First-principles data

Formula & Case & Functional & Remark & Result \\
\hline
Al(CH3)3 adsorbed on the mixed aluminum/nickel-terminated (110) face of NiAl already covered with 3.2 PF3 species per square nanometer & 0.94 nm² of surface per periodic cell & r²SCAN+rVV10//rev-vdW-DF2 & the same calculation in rev-vdW-DF2 missed its lab check on clean surfaces; it may split as it lands & binding energy to the surface (negative if bound) -0.75 eV; adsorption energy relative to that on the clean surface (positive = destabilized) 0.34 eV \\
ZrCl4 on Cl-terminated Ge(111), all top-layer Ge dangling bonds capped by Cl & molecular adsorbate, areal density 0.80 nm⁻² & rev-vdW-DF2//r²SCAN+rVV10 & not checked against measurements & ΔE_ads (negative means binding) -0.30 eV \\